r²SCAN run on MoP(11-20) surface in P6_3/mmc, slab thickness = 6.4 Å finished: work function = 4.57 eV
r²SCAN+D4 run on In2NP(110) surface in Pmc2_1, slab thickness = 13.3 Å finished: ionization potential = 5.40 eV
GGA-PBEsol run on GaAlS3 in P-1, point defect Br_S (next to 3 Al and 1 Ga), 1 of 18 replaced (remark: doubtful: the moment doesn't fit the electron count, so bands are partly filled on this k-mesh) finished: net spin moment of the cell = 0.657 μB, largest spin moment on one atom = 0.144 μB
PBE+D3(BJ) run on BiSbTe3 in P2/m, 2D slab, 1 ML finished: formation energy = -0.09 eV/atom
GGA-PBE run on SnSiGe2 in Pm, point defect Al_Si (site 1 of 3), 1 of 6 replaced finished: lattice constant a = 7.243 Å, lattice constant b = 4.179 Å, lattice constant c = 10.30 Å, mean distance from the doped site to its 4 nearest neighbours = 2.509 Å, change in volume per atom = 0.637 %
PBEsol+D3 run on Ga2TeS in R3m, 2D slab, 2 layers thick finished: calculated band gap = 0.49 eV
vdW-DF-cx run on Ag2BrCl in P4/mmm finished: volume = 22.4 Å³/atom
r²SCAN+rVV10 run on Ge2SiN4 in I-42d, neutral point defect Li_i, 28-site supercell, all Δμ = 0 relative to the elemental phases (remark: doubtful: it includes the strain energy of another functional's geometry) finished: formation energy = 2.75 eV
GGA-PBE run on CuMnAs(100) surface in P4/nmm, slab thickness = 3.5 Å (remark: not the ground state) finished: work function = 4.13 eV
optB88-vdW run on GeSiO4(010) surface in Cmmm, slab thickness = 9.2 Å finished: calculated band gap = 1.91 eV
GGA-PBEsol run on MnNiP in P-62m, point defect Se_P (next to 3 Mn and 6 Ni), doped with 16.7% selenium finished: lattice constant a = 5.831 Å, lattice constant c = 3.430 Å, mean distance from the doped site to its 9 nearest neighbours = 2.351 Å, change in volume per atom = 2.495 %
LDA run on BaGe3 in P63/mmc finished: density of states within about 0.4 eV of the Fermi level = 0.317 states/eV per atom
LDA run on InGa2N3 in P3m1, neutral Ga-on-N antisite (site 1 of 6), 36-atom cell, from the pure elements (remark: doubtful: it includes the strain energy of another functional's geometry) finished: formation energy = 5.60 eV
GW (G₀W₀@PBE) run on In2GaAl3N6 in P31m finished: calculated band gap = 2.31 eV
GGA-PBE run on TiVO4 in Pc finished: density of states within about 0.4 eV of the Fermi level = 0.339 states/eV per atom, spin polarisation near the Fermi level = 89.48 %, largest spin moment on one atom = 0.743 μB
HSE run on diamond cubic Si(001) surface in Fd-3m, film thickness: 4.1 Å, termination: H finished: ionization potential = 6.22 eV